ReB2-type WB2 / phonons alone in r2SCAN, at 300 K / electron MFP at 300 K from r²SCAN: 27.2 nm
TlPt2Se3 (P-3m1, #164) / r2SCAN+rVV10 / cell volume per atom: 23 Å³/atom
Cd2SbSe2I3 (R3m) / r²SCAN / density: 5.58 g/cc / decomposition energy ΔE_d (compound minus competing phases): 33 meV/atom / atomisation energy per atom: 2.26 eV atom⁻¹
BaAlSn (P-6m2, #187) / anisotropic Eliashberg theory in PBEsol / T_c obtained by solving the anisotropic Eliashberg equations: 3.9 K